formula	case	method	remark	result
decomposition of surface-bound CH3CH2I to surface-bound CH2CH2I and H on Ru(0001) with 2.9 coadsorbed CH2CHCH2 per nm²	surface cell area 1.02 nm²	optB88-vdW//rev-vdW-DF2	the same calculation in rev-vdW-DF2 missed its lab check on clean surfaces' barriers	activation energy from the adsorbed reactant 1.07 eV
the reaction MoHCp(CO)3* → MoCp(CO)3* + H* on Mo(110) precovered with 9.1 CO per nm²	1.75 nm² cell	RPBE//rev-vdW-DF2	-	activation energy from the adsorbed reactant 0.06 eV; TS energy shift, covered minus clean surface, gas-referenced 2.35 eV
chd(ads) → cyclo[CH2CHCHCHCHCH](ads) + H(ads) on PF3-precovered Rh(111) (3.0 PF3 per nm²)	1.01 nm² cell, chd: 1,3-cyclohexadiene	rev-vdW-DF2	this method missed its lab check on clean surfaces' barriers; the saddle is mainly another motion than the bond's breaking	activation energy from the adsorbed reactant 0.35 eV
decomposition of surface-bound IrF6 to surface-bound IrF5 and F on Ir(211) with 7.3 coadsorbed CO per nm²	surface cell area 1.09 nm²	optB88-vdW//rev-vdW-DF2	the same calculation in rev-vdW-DF2 missed its lab check on clean surfaces' barriers; the layer has a lower arrangement that the search missed; the barrier may be too high, as the path starts above the reactants' lowest state; the layer rearranges into a higher form than its reference, and a lower one may exist	activation energy from the adsorbed reactant 0.72 eV